Simulation summary

crystal  space group  system  functional  vacuum work function [eV]
half-Heusler MgCuBi  F-43m  (100) surface  r²SCAN  4.04
monoclinic Ni₂Te₄I(001) surface  C2/m, #12  -  r2SCAN+rVV10  4.90
orthorhombic intermetallic Sr₃Pd₂Cu(201) surface  Pnma, #62  -  r²SCAN  2.84
TiNb4C4  C2/m  (151) surface  r²SCAN  3.79
orthorhombic NbV₃C₂ (niobium vanadium carbide)  Imma, #74  (010) surface  r2SCAN+rVV10  3.59
ThMn2Si2  I4/mmm  (116) surface  r²SCAN  3.83
GdCuSb2  P4/nmm  (100) surface  r²SCAN  4.30
orthorhombic intermetallic Er₂Rh₃Ga₅(010) surface  Ibam, #72  -  r²SCAN  3.87
orthorhombic intermetallic Fe₂CoSn₃(010) surface  Cmmm, #65  -  r²SCAN  4.33
Fe4Ni3  P-1  (221) surface  r2SCAN+rVV10  4.99
monoclinic Tl₂Zr₃Se₆ (thallium zirconium selenide)  C2/m, #12  (001) surface  r²SCAN  2.66
orthorhombic intermetallic Er₂Al(010) surface  Pnma, #62  -  r²SCAN  3.65